With HSE, we obtain for C_i^{×} in NiRhYB2C in I-4m2, #119 (30-atom simulation cell, with respect to the elemental phases) (remark: doubtful: it includes the strain energy of another functional's geometry) a formation enthalpy of 2.43 eV.

With r2SCAN+D3(BJ), we obtain for V_S^{×} (site 7 of 7) in Mo2Ta2S7Te in P3m1, #156 (simulation box of 36 atoms) an average outward displacement of the defect's nearest neighbors of 0.182 Å and a maximum host-atom displacement of 0.454 Å.

Calculations on the Cd2Mg2S3Te(11-20) surface in P3m1, #156 (8.4 Å thick film) with r²SCAN yield a surface energy γ of 0.36 J m-2.

Calculations on Fe_Ir in ZnCoIrZr in F-43m, #216 (1 in every 8 substituted) with r2SCAN+rVV10 (remark: doubtful: a missing or small moment may come from starting with too little spin, or none) yield a DOS near E_F (about ±0.4 eV) of 0.308 states/eV per atom.

With MS1, we obtain for the CrTiN(100) surface in P4/nmm, #129 (7.3 Å thick film) (remark: doubtful) a net magnetic moment μ of 0.25 Bohr magnetons per atom.

Calculations on Zr6HfSc in Amm2, #38 with r²SCAN yield a DOS near E_F (about ±0.4 eV) of 0.871 states/eV per atom.

With GGA-PBEsol, we obtain for Si_Be in zinc blende BeSe (1 in every 27 substituted) a substitution energy of 3.93 eV.

Calculations on AlGa3Sc2N6 in Cmmm, #65 with TM yield a CBM effective mass of 0.27 m_0.

With r²SCAN, we obtain for the tetragonal TlS(101) surface in I4/mcm, #140 (5.1 Å thick film) a surface energy γ of 0.23 J m-2.

With HISS, we obtain for the eta-UO3(100) surface (13.0 Å thick film) a calculated band gap of 4.65 eV. When bulk UO3 (phase not stated) is measured, the band gap is 2.3 eV.

Calculations on TiRh5 in Cmmm with HISS yield a DOS near E_F (about ±0.4 eV) of 0.611 states/eV per atom.

With r2SCAN+D3(BJ)-ATM, we obtain for Cd_In (site 2 of 3) in In5Se6 in C2/m, #12 (1 in every 15 substituted) a DOS near E_F (about ±0.4 eV) of 0.223 states/eV per atom.

With HSE, we obtain for RuAgKCl6 in P312, #149 a formation energy of -0.98 eV/atom.

With GGA-PBEsol, we obtain for the SnInCu6(11-20) surface in P-6m2, #187 (5.4 Å thick film) an electron work function of 4.45 eV.

With r²SCAN, we obtain for Ir_Co in ZnCo2RhSc4 in R-3m, #166 (dopant: Ir, 12.5%) a DOS near E_F (about ±0.4 eV) of 0.558 states/eV per atom, a spin polarisation near the Fermi level of -1.55 %, a net μ_spin per cell of 3.371 μB and a largest local magnetic moment (spin contribution) of 1.420 μB.

With r²SCAN, we obtain for Li3PSO3 in Cm, #8 a hole effective mass m_h* harmonically averaged over directions of 2.144 m_0.

Calculations on the CoRuMgGe(110) surface in F-43m, #216 (6.3 Å thick film) with HSE (remark: doubtful: the cells may be in different spin or electronic states, so their differences needn't come from the stated change) yield a DOS near E_F (about ±0.2 eV) of 0.403 states/eV per atom.

With GGA-PBEsol, we obtain for the InAg2Ca(110) surface in Fm-3m, #225 (7.3 Å thick film) an electron work function of 3.56 eV.

With HSE, we obtain for a neutral As vacancy (site 2 of 3) in La2RuPt3As4 in P-4m2 (30-atom cell, from the pure elements) (remark: doubtful: it includes the strain energy of another functional's geometry) a formation enthalpy of 0.93 eV.

With BEEF-vdW, we obtain for the SnTa2O6(110) surface in C2/m, #12 (10.6 Å thick film) an electron affinity of 4.56 eV.

With optPBE-vdW, we obtain for the Cu2AgCo3(11-20) surface in P3m1, #156 (7.7 Å thick film) (remark: doubtful: it includes the strain energy of another functional's geometry) a surface energy γ of 1.56 J m-2.

Calculations on Na2SrSe2 in P-3m1, #164 with HSE yield a calculated band gap of 3.39 eV.

Calculations on the Al3AsSb2(10-10) surface in P63mc, #186 (3.7 Å thick film) with PET-MAD-S 1.6 (machine-learned potential) yield a surface energy γ of 0.49 J m-2.

With DFT-LDA, we obtain for V_Cu^{×} in a sheet of SnCu2Cl6 (simulation box of 36 atoms) (remark: doubtful) an electron work function of 6.57 eV.

With sX-LDA, we obtain for the Pb2SrTe3(11-20) surface in P-3m1, #164 (4.6 Å thick film) a calculated minimum vertical band gap of 2.340 eV.

Calculations on the Mo3Nb2Ta(010) surface in Amm2, #38 (9.6 Å thick film) with GGA-PBEsol yield a DOS near E_F (about ±0.2 eV) of 1.093 states/eV per atom.

Calculations on the Zn2Ag2Ca(100) surface in I4/mmm, #139 (6.2 Å thick film) with r²SCAN yield an average distance from each atom to its closest neighbor of 2.703 Å, a slab thickness between the outermost nuclei of 4.417 Å and a minimum atomic pair distance r_min of 2.507 Å.

Calculations on RuIr5Ta2Si4 in I4/mmm, #139 with MACE-MPA-0 (machine-learned potential) yield a shear sound speed (polycrystalline) of 2.622 km s⁻¹ and a Debye temperature derived from elastic moduli of 364.8 K.

Calculations on a neutral Y-on-Al antisite in Y2Ga3Al3 in R-3m (32-atom cell) with HSE yield a DOS near E_F (about ±0.4 eV) of 0.309 states/eV per atom.

Calculations on the ZnCd2BeS4(11-20) surface in R3m, #160 (5.8 Å thick film) with HSE yield a calculated band gap of 3.18 eV.

Calculations on S_N (next to 2 Hf, 2 Ti and 2 Zr) in TiZr2HfN2 in Amm2, #38 (1 in every 8 substituted) with MACE-MPA-0 (machine-learned potential) yield a substitution energy of 1.24 eV.

With vdW-DF2, we obtain for the rock salt SnTe(11-20) surface in Fm-3m, #225 (8.9 Å thick film) (remark: doubtful: it includes the strain energy of another functional's geometry) a surface energy γ of 0.17 J m-2.